Simulation summary

compound & symmetry & theory & result \\
\hline
MnCuAuZn & No. 216 & r2SCAN & avg. Bader charge (Mn) 0.86 e; avg. Bader charge (Cu) -0.14 e; avg. Bader charge (Au) -1.08 e; avg. Bader charge (Zn) 0.36 e \\
Li₂TiOS₂ & No. 14 & r2SCAN & avg. Bader charge (Li) 0.91 e; avg. Bader charge (Ti) 2.00 e; avg. Bader charge (O) -1.26 e; avg. Bader charge (S) -1.27 e \\
SrAu4In5 & C2/m & r2SCAN & avg. Bader charge (Sr) 1.46 e; avg. Bader charge (Au) -0.97 e; avg. Bader charge (In) 0.49 e \\
EuAl₂Te₄ & No. 125 & r²SCAN+rVV10 & avg. Bader charge (Eu) 1.44 e; avg. Bader charge (Al) 1.99 e; avg. Bader charge (Te) -1.36 e \\
ordered Na₁.₅Li₀.₅NpTe₃ & No. 12 & r²SCAN+rVV10 & avg. Bader charge (Na) 0.85 e; avg. Bader charge (Li) 0.91 e; avg. Bader charge (Np) 1.68 e; avg. Bader charge (Te) -1.14 e \\
MnPtSb & F-43m & r2SCAN & avg. Bader charge (Mn) 0.97 e; avg. Bader charge (Pt) -1.33 e; avg. Bader charge (Sb) 0.36 e \\
Ti₆PtSe₂ & No. 189 & r2SCAN & avg. Bader charge (Ti) 1.03 e; avg. Bader charge (Pt) -2.68 e; avg. Bader charge (Se) -1.75 e \\
ordered Rb₁.₅Li₀.₅NpS₃ & No. 12 & r²SCAN+rVV10 & avg. Bader charge (Rb) 0.80 e; avg. Bader charge (Li) 0.92 e; avg. Bader charge (Np) 2.06 e; avg. Bader charge (S) -1.24 e \\
CsTlSnCl4 & I4mm & r²SCAN+rVV10 & avg. Bader charge (Cs) 0.89 e; avg. Bader charge (Tl) 0.78 e; avg. Bader charge (Sn) 1.32 e; avg. Bader charge (Cl) -0.75 e \\
PdSc6Se3S2 & C2/m & r2SCAN & avg. Bader charge (Pd) -1.96 e; avg. Bader charge (Sc) 1.62 e; avg. Bader charge (Se) -1.47 e; avg. Bader charge (S) -1.66 e \\
Ca₂IrSi₃ & No. 69 & r2SCAN & avg. Bader charge (Ca) 1.43 e; avg. Bader charge (Ir) -2.24 e; avg. Bader charge (Si) -0.21 e \\
YNi2Cu10 & Fmmm & r2SCAN & avg. Bader charge (Y) 1.78 e; avg. Bader charge (Ni) -0.26 e; avg. Bader charge (Cu) -0.13 e \\